Calculated properties

Task: estimate the r2SCAN result for the C11b MoSi2(110) / 4 atomic planes of rock-salt TiN(001) / C11b MoSi2(110) junction (bottom/middle/top, surface cell ratio 6:12:6, ε_max = 2.5%, in-plane rotation of close-packed rows between adjacent crystals 3° (lower interface), 3° (upper interface)) (remark: an idealized interface).
Answer: net charge per unit area of the bottom MoSi2 from Bader analysis -1.4 e/nm², net sheet charge density of the TiN (Bader partitioning) 2.9 e/nm² and net areal Bader charge of the upper MoSi2 layer -1.4 e/nm²

Task: estimate the r2SCAN result for the C11b MoSi2(110) / about 5 Å of melt-quenched TaN / C11b MoSi2(110) junction (the lowest in energy of 3 small samples, listed from the bottom up, close-packed rows parallel) (remark: a learned potential made the glass).
Answer: net charge per unit area of the bottom MoSi2 from Bader analysis -2.6 e/nm², net sheet charge density of the TaN (Bader partitioning) 2.7 e/nm² and net areal Bader charge of the upper MoSi2 layer -0.1 e/nm²